According to r2SCAN, regular aluminum-oxygen bond near the interface of amorphous Al$_{2}$O$_{3}$ on amorphous InGaZnO$_{4}$ (0.3 Å into the amorphous InGaZnO4 from interface 1, total charge 0, reaction: among the atoms of Al-O + H2, a step that breaks In-O, Zn-O, Zn-O and H-H and forms Zn-O, Zn-H, Zn-O and O-H) (remark: one path at one site in one model; a more direct path may be much lower; not checked against measurements) has a forward barrier of 1.80 eV and a reverse barrier of 0.92 eV.
At the DD-RSH-CAM level, substitutional Cd on the Ge site (Cd$_\text{Ge}$) in GeSi$_{3}$ [P-4m2, tetragonal] (ordered alloy) (remark: a further charge may be stable; this method missed its lab check) shows a highest stable charge of 0.00 e.
At the r2SCAN level, Co substitution for Mo at the (112)[1-10] symmetric tilt GB in C11b-type MoSi$_{2}$ (ground-state solute position, one solute per 0.82 nm² of boundary) shows a shortest Co-Si distance from the solute of 2.34 Å, a shortest Co-Mo distance from the solute of 2.97 Å, a Bader charge of the Co solute of -0.32 e, a Hirshfeld magnetic moment of the Co solute of 0.00 μB and a Voronoi volume of the Co solute of 13.0 Å³.
According to binary-encounter-Bethe (BEB) theory on Hartree-Fock orbitals with an ωB97M-V threshold, gaseous C2F5Br (name: bromopentafluoroethane) (remark: not checked against measurements) has a total electron-impact ionization cross section at 12 eV of 0.0688 Å², a total electron-impact ionization cross section at 15 eV of 0.759 Å², a total electron-impact ionization cross section at 20 eV of 2.00 Å², a total electron-impact ionization cross section at 30 eV of 5.03 Å², a total electron-impact ionization cross section at 50 eV of 8.54 Å² and a total electron-impact ionization cross section at 70 eV of 9.96 Å².